With AM05, we obtain for a sheet of InS (uniaxial strain εxx = +1.2%, x ∥ shortest lattice vector) an electron effective mass of 0.24 m0. With PBE+D3(BJ), we obtain for 2H delafossite AgAlO₂ (+1% equibiaxial strain in (0001)) an electron effective mass of 0.46 m0. Calculations on B₃N₂P in Imm2 (+1.6% uniaxial strain parallel to [100]) with PBE yield an electron effective mass of 0.33 m0. With optB86b-vdW, we obtain for AlGaS₃ in R-3 (remark: doubtful) an electron effective mass of 0.15 m0. Calculations on Ge₄SSe₃ in Pc with rev-vdW-DF2 yield an electron effective mass of 0.24 m0. With PBEsol+D3, we obtain for AsIMg₂ in R3m an electron effective mass of 0.15 m0. With WC, we obtain for AlCNa₃Se in Ima2 (-1% equibiaxial strain in (001)) an electron effective mass of 0.17 m0. Calculations on Al₂As₅Ga₂In in R3m with r2SCAN yield an electron effective mass of 0.07 m0. With PBEsol, we obtain for Li₂NbO₆Ta in R3 (remark: doubtful) an electron effective mass of 1.33 m0. Calculations on β-Br₄Si (-1.5% uniaxial strain parallel to [001]) with r²SCAN+D3(BJ) yield an electron effective mass of 0.73 m0. With PBE, we obtain for SnCSi2O8 in C2 an electron effective mass of 0.68 m0. With PBE, we obtain for Br₃ClLi₄ in Pm-3m an electron effective mass of 0.38 m0. Calculations on HfO₈Zr₃ in C222 (+1.5% equibiaxial strain in (100)) with PBE yield an electron effective mass of 0.67 m0. With PBE, we obtain for Na₂NbO₆Ta in P4/mmm (+3.38% shear, axes [001] and [100]) (remark: doubtful) an electron effective mass of 0.40 m0. Calculations on B2 ClNa in Pm-3m with PW91 yield an electron effective mass of 0.36 m0. Calculations on Cl₄Sn in P2/c with rVV10 yield an electron effective mass of 0.59 m0. Calculations on O₄ScTa in P-4m2 with revPBE (remark: doubtful) yield an electron effective mass of 0.68 m0. Calculations on PbGeCSe in R3m (at 2 GPa) with GLLB-SC yield an electron effective mass of 0.38 m0. With PBE, we obtain for Pb2HfTiO6 in Pmm2 (+2.4% biaxial strain in the (100) plane) (remark: doubtful) an electron effective mass of 1.36 m0. With PBE, we obtain for GeHfO₈Zr₂ in P-4m2 an electron effective mass of 0.36 m0. Calculations on Bi₂GeSb₂Te₇ in P3m1 (-2.4% equibiaxial strain in (0001)) with LAK (remark: doubtful: the gap is so narrow that the bands may be inverted) yield an electron effective mass of 0.15 m0. With r²SCAN+D3(BJ), we obtain for MoS₃SeW in P3m1 (+1.2% equibiaxial strain in (0001)) an electron effective mass of 0.41 m0. Calculations on Al₂BaO₆Zr in R32 with RPBE yield an electron effective mass of 1.34 m0. With PBEsol, we obtain for Mg₅S₄Se in R3m an electron effective mass of 0.24 m0. As measured, AsGa (F-43m) at ambient pressure has an electron mass of 0.068 m_e (Γ valley). Calculations on wurtzite AsGa (under 2 GPa pressure) with r2SCAN (remark: doubtful: the result may have an error that comes from the set-up or the analysis) yield an electron effective mass of 0.09 m0. With PBEsol+U, we obtain for HfSe₄Ti in P2₁/m an electron effective mass of 0.40 m0. With r2SCAN, we obtain for iron pyrite (FeS₂) an electron effective mass of 0.45 m0. Calculations on GdO₃Sc in Pnma (-0.8% uniaxial strain parallel to [010]) with PBEsol yield an electron effective mass of 3.37 m0. Calculations on Al₂O₄Zn spinel with PBE (remark: doubtful: the differences between the cells may be largely numerical noise or rounding) yield an electron effective mass of 0.34 m0. With LDA, we obtain for In₄SSe₃ in P3m1 an electron effective mass of 0.07 m0. With LDA, we obtain for BiSeI in Pnma an electron effective mass of 0.25 m0. With r²SCAN+rVV10, we obtain for Ba₄MgO₁₅Zr₅ in Cmmm an electron effective mass of 0.88 m0.